First-principles data

CsYS$_2$ [R$\bar{3}$m]
functional: r2SCAN
lowest ω$_{opt}$(Γ) (< 0 if imaginary): 62.47 1/cm
lattice thermal conductivity at room temperature, averaged over x, y and z: 3.826 W m⁻¹ K⁻¹
lattice thermal conductivity perpendicular to the c axis at room temperature: 4.290 W m⁻¹ K⁻¹
c-axis component of the lattice thermal conductivity tensor at room temperature: 2.899 W m⁻¹ K⁻¹
mean phonon thermal conductivity κ$_{ph}$ at room temperature, excluding phonon-isotope scattering: 3.835 W m⁻¹ K⁻¹

nickel nitride [P$\bar{6}$m2]
functional: PBEsol
elastic stiffness constant C$_{12}$: 151.8 GPa
elastic stiffness constant C$_{13}$: 154.9 GPa
elastic stiffness constant C$_{33}$: 398.0 GPa
elastic stiffness constant C$_{44}$: 67.99 GPa
maximum site-projected spin moment: 0.550 μ_B
Poisson's ratio (Voigt–Reuss–Hill average): 0.329

scandium oxide [Pbcn]
functional: HSE06
calculated min. direct gap: 5.467 eV
experimental value: Sc2O3 (Ia-3): band gap = 5.7 eV

HfTiNiSi$_3$ [Amm2]
functional: MACE-MPA-0 (machine-learned potential)
incompressibility: 130 GPa

Fe$_6$SiGe$_2$ [P$\bar{6}$2m]
functional: PBEsol
elastic stiffness constant C$_{13}$: 172.4 GPa
elastic stiffness constant C$_{33}$: 192.8 GPa
elastic stiffness constant C$_{44}$: 98.12 GPa
maximum site-projected spin moment: 2.284 μ_B
Poisson's ratio (Voigt–Reuss–Hill average): 0.347
longitudinal sound velocity v$_l$ (polycrystalline): 5.947 km/s

Ba2AuN [R3m]
functional: PBEsol
incompressibility: 42 GPa

NaSbSe$_2$ [R$\bar{3}$m], -1.5% (11$\bar{2}$0) biaxial strain
functional: PBEsol
energy relative to the unstrained structure: 2.874 meV/atom
half-trace of the in-plane stress tensor (compression negative): -1.242 GPa

CdGaSbSe [R3m], -1% (0001) biaxial strain
functional: MS-PBEl
V/N: 28.9 Å^3/atom

TiMo2TaSi4 [Pmm2], -3% uniaxial strain along [010]
functional: r2SCAN
remark: without LO-TO splitting
highest-frequency Γ mode without LO–TO splitting: 440 1/cm

AlB2-type scandium diboride
functional: r2SCAN
ρ$_{ph}$(300 K) in the ab plane: 8.388 micro-ohm cm
c-axis ρ$_e$-ph at room temperature: 9.262 micro-ohm cm
e-ph coupling constant: 0.317
electron MFP at room temperature: 13.54 nm
experimental value: resistivity = 55 μΩ cm, resistivity = 55 μΩ cm (293 K, approximate, read from a figure)

ZrIr$_2$Ga [I4/mmm]
functional: MS1
V/N: 15.6 Å^3/atom

In2Ga3As4Sb [Cm]
functional: MACE-MPA-0 (machine-learned potential)
lowest ω$_{opt}$(Γ) (< 0 if imaginary): 48.77 1/cm

Be2Cd2S3Te [R3m]
functional: r2SCAN
enthalpy of formation: -0.73 eV atom⁻¹

MgGa$_2$SnN$_4$ [I$\bar{4}$2m]
functional: HSE12s
lowest ω$_{opt}$(Γ) (< 0 if imaginary): 186.8 1/cm

AgHg$_2$GaS$_4$ [I$\bar{4}$2m]
functional: BLYP
lowest ω$_{opt}$(Γ) (< 0 if imaginary): 24.93 1/cm

Ag$_3$CuAl$_2$ [Pm]
functional: PBEsol
remark: without LO-TO splitting
highest-frequency Γ mode without LO–TO splitting: 289 1/cm